Computed values

formula; space group; method; remark; result
Np2MgBa3O9; P-3m1; r²SCAN; -; "hull distance 35 meV per atom; cohesive energy of the solid 6.07 eV atom⁻¹; ρ 7.55 g/cc; ΔEf with SOC -3.286 eV atom⁻¹"
PtSrAs; I41md; r²SCAN; -; "lightness (L*) 71; a* -3; CIE 1976 b* coordinate 9; chroma (C*ab) 9"
AlCu3Ca4; Pmm2; r²SCAN; -; cell volume per atom 24.9 Å3/atom
BaHfSe3; P63/mmc; r²SCAN+rVV10; -; "n(Ba 5p) per atom summed over filled states 6.0; band center ε_5p − EF of occupied Ba states -13.59 eV; n(Hf 5d) per atom summed over filled states 2.8; n(Se 4p) per atom summed over filled states 4.8; band center ε_4p − EF of occupied Se states -2.53 eV"
Ir6CoV3; P21/m; r²SCAN; -; local magnetic moment on Co 1.79 μB
In7Sb; Fm-3m; r²SCAN; -; cell volume per atom 26.8 Å3/atom
Cu2Ir3Sr; P6/mmm; r²SCAN; -; "unscreened free-electron (Drude) plasma energy 3.39 eV; lowest principal unscreened plasma frequency 2.17 eV; lowest plasmon frequency 13.55 eV; −Re(ε)/Im(ε) at a wavelength of 633 nm 0.36; fraction of incident sunlight absorbed by an opaque specimen 33 %; luminous transmittance T_lum for a 10 nm thin film 18 %"
BaLaZnNbO6; P1; HSE06; -; computed band-gap energy 4.85 eV
Ti4SiN2S; P-6m2; HSE06; -; computed band-gap energy 0.00 eV
AgVTe4; C2/m; r²SCAN+rVV10; -; "n(Te 5p) per atom summed over filled states 4.3; band center ε_5p − EF of occupied Te states -3.13 eV"
MgPbLiCl5; C2/c; r²SCAN+rVV10; -; "main component Vzz of the EFG tensor at Mg -0.67 ×10²¹ V/m²; quadrupole asymmetry parameter for magnesium 0.82; Mg quadrupolar coupling constant CQ (absolute value) 3.20 MHz; position of the highest-frequency peak in the magnesium NQR spectrum 0.872 MHz"
Co2VZr2; Immm; r²SCAN; metallic, and in good metals electrons carry most of the heat; "Pugh's ductility index (B/G) 3.65; longitudinal wave velocity 5.52 km/s; vt 2.47 km/s; average speed of sound 2.79 km/s; θ_Debye 331 K; amorphous limit of the lattice thermal conductivity 0.93 W/mK"